Calculated properties

CsNaHgS2 (C2/m), neutral Na vacancy (V_Na), 30-atom cell by DFT (PBEsol) (remark: doubtful: the moment doesn't fit the electron count, so bands are partly filled on this k-mesh) → total magnetic moment per cell 0.657 μ_B, largest on-site spin moment 0.097 μ_B
Ga6NP5 (P3m1), neutral P vacancy (V_P) (site 5 of 5), 48-atom cell by r2SCAN meta-GGA (remark: doubtful) → total magnetic moment per cell 0.333 μ_B, largest on-site spin moment 0.042 μ_B
Ca2Al2O5 (Ima2), substitutional Sc impurity at the Ca site (Sc_Ca), 1 in 8 by r2SCAN meta-GGA → total magnetic moment per cell 1 μ_B, largest on-site spin moment 0.371 μ_B
delafossite ScCuO2 (R-3m), Se substituting for Cu, 1 in 7 by AM05 → total magnetic moment per cell 0.986 μ_B, largest on-site spin moment 0.343 μ_B